compound & case & method & remark & result \\
\hline
a-InGaZnO4 & O atom (bonded to 1 In and 3 Zn; 3.73 Å from the defect) at interstitial H (charge -1; as a hydroxyl; nearest metals Zn at 2.3 Å, In at 2.4 Å, Zn at 2.4 Å, Zn at 2.5 Å and Zn at 2.8 Å) & HSE06 on r2SCAN geometries & such values missed their lab check; a learned potential made the glass; it may ionize in a larger cell; metals trap two of the electrons, and in HSE06 such forms are almost never as stable as charge +1; includes a lasting rearrangement of the glass & quadrupole coupling C_Q of ¹⁷O 2.48 MHz \\
P(OEt)3 adsorbed on α-cristobalite SiO2(101) with 4.9 single silanols per nm² & non-dissociative adsorption, θ = 0.61 nm⁻² & r2SCAN+rVV10 & - & deformation energy of the surface 0.23 eV; deformation energy of the adsorbate 0.16 eV; interaction energy of the deformed adsorbate and surface -1.43 eV; nonlocal dispersion term of the adsorption energy -0.44 eV \\
pristine Ru(0001) & Cl atom (in CH3Cl2Si; bonded to Si, and to Ru of the surface; one of 2 alike) of reacted SiMeCl3 (split into CH3Cl2Si (on Ru) and Cl (on Ru)), adsorbed at a surface density of 0.99 × 10¹⁴ per cm² & r2SCAN on r2SCAN+rVV10 geometries & other products may be lower & Bader charge of Cl (ground state) -0.68 e; Bader charge of Cl (with the core hole, counting its charge) -0.09 e; adsorbate's gain of Bader electrons with the core hole (which overstates the charge transfer) 0.65; range of the initial-state Cl 2p3/2 shifts over the like atoms (highest less lowest) 0.06 eV \\